Calculated properties

interface of InAlN (In content 12.5%) with GaN, strained to In0.125Al0.875N (10−10) / HSE06 + spin-orbit coupling (remark: this method failed a lab check: barrier for holes) / hole barrier from In0.125Al0.875N into GaN -0.578 eV
rhombohedral KYS2(0001)/tetragonal BaTiO3(100) interface, lattice match 3 / r²SCAN+rVV10 with HSE06 band edges / hole barrier from KYS2 into BaTiO3 2.93 eV / electron barrier from BaTiO3 into KYS2 2.90 eV
body-centered tetragonal In(101)/cubic FeRh(110), lattice match 3 / r²SCAN+rVV10 / work of separation per unit area 2.35 J/m^2 / shortest interatomic distance across the interface 2.61 Å / Φ(In) − Φ(FeRh) -0.969 eV
bilayer of GaSiTe / r²SCAN+rVV10 (remark: this method failed a lab check: work of separation) / separation energy per unit area 0.260 J/m^2
ZrC(100)–1L WSe2 interface / r²SCAN+rVV10 with HSE06 band edges (remark: this method failed a lab check: a barrier's change between two contacts, against spectra) / n-type Schottky barrier 0.568 eV / p-type Schottky barrier 1.18 eV
orthorhombic RuB2(110)/tetragonal CuGaSe2(110) / r²SCAN+rVV10 (remark: this method failed a lab check: work of separation) / work of separation per unit area 1.48 J/m^2
bilayer with InSe on top of PtS2 / HSE06 with r²SCAN's spin-orbit shift / calculated bandgap of PtS2 2.62 eV / calculated bandgap of InSe 2.39 eV
interface of Cd0.0625Mg0.9375Se0.6875Te0.3125 with AlSb, strained to InAs (110) / HSE06 + spin-orbit coupling / hole barrier from Cd0.0625Mg0.9375Se0.6875Te0.3125 into AlSb -1.70 eV / calculated bandgap of Cd0.0625Mg0.9375Se0.6875Te0.3125 2.75 eV / calculated bandgap of AlSb 1.36 eV
Fd-3m Si(110) on P213 RuSi(110) / r²SCAN+rVV10 / work of separation per unit area 3.18 J/m^2 / shortest interatomic distance across the interface 2.37 Å / interface dipole (ID) -0.225 eV
CrB-type NiB(010)/monoclinic ScAl3N4(010) [wurtzite (11-20)] / r²SCAN+rVV10 / shortest interatomic distance across the interface 1.95 Å / interface dipole (ID) 1.68 eV
interface of InAlN (In content 12.5%) with AlN, strained to AlN (10−10) / HSE06 + spin-orbit coupling / electron barrier from In0.125Al0.875N into AlN 0.790 eV / calculated bandgap of In0.125Al0.875N 4.61 eV / calculated bandgap of AlN 5.64 eV
HfO2(010) [Pbca]/orthorhombic Ta3N5(110) interface / r²SCAN+rVV10 with HSE06 band edges / hole barrier from HfO2 into Ta3N5 -2.68 eV / electron barrier from Ta3N5 into HfO2 1.09 eV
δ-Ni2Si(001)/tetragonal K2HgO2(110) / r²SCAN+rVV10 / shortest interatomic distance across the interface 1.60 Å / interface dipole (ID) 2.13 eV
cubic Ar(100)/tetragonal ZnP2(001) interface / r²SCAN+rVV10 with HSE06 band edges / hole barrier from Ar into ZnP2 -5.84 eV / electron barrier from ZnP2 into Ar 2.45 eV
trigonal PtSe2(0001)/orthorhombic CaSO4(001) / r²SCAN+rVV10 / shortest interatomic distance across the interface 3.00 Å / interface dipole (ID) 0.0456 eV
Pa-3 CoS2(100) on I41/amd BaCu2O2(001) / r²SCAN+rVV10 (remark: this method failed a lab check: work of separation) / work of separation per unit area 1.02 J/m^2
Fm-3m ThO2(110) on Cmc21 Ge2ON2(110) / r²SCAN+rVV10 with HSE06 band edges / hole barrier from ThO2 into Ge2ON2 -0.209 eV / electron barrier from Ge2ON2 into ThO2 1.36 eV
rhombohedral Bi(01-12)/hexagonal perovskite Ba5Nb4O15(0001) / r²SCAN+rVV10 with HSE06 band edges (remark: this method failed a lab check: a barrier's change between two metals on one substrate) / n-type Schottky barrier 1.33 eV / p-type Schottky barrier 2.78 eV
cubic LuNiSb(110)/cubic Si(110) / r²SCAN+rVV10 / work of separation per unit area 2.21 J/m^2 / shortest interatomic distance across the interface 2.27 Å / interface dipole (ID) -1.19 eV
hexagonal Mg(0001)/cubic ZrIr3(111) / r²SCAN+rVV10 / work of separation per unit area 3.00 J/m^2 / shortest interatomic distance across the interface 2.54 Å / Φ(Mg) − Φ(ZrIr3) -0.900 eV
Sr2PdSn6 (Cmce, orthorhombic) / DFT (PBEsol) / compression modulus 52 GPa
Tl(0001) on HfSiO4(101) (zircon structure) / r²SCAN+rVV10 / interface distance d_int 2.63 Å
fcc Rh(111)/rock-salt NaI(110), lattice match 4 / r²SCAN+rVV10 with HSE06 band edges (remark: this method failed a lab check: a barrier's change between two metals on one substrate) / n-type Schottky barrier 2.01 eV / p-type Schottky barrier 2.46 eV
tetragonal GeO2(110)/rhombohedral Ba2BiSbO6(10-14) interface / r²SCAN+rVV10 with HSE06 band edges / hole barrier from GeO2 into Ba2BiSbO6 -1.82 eV / electron barrier from Ba2BiSbO6 into GeO2 -0.770 eV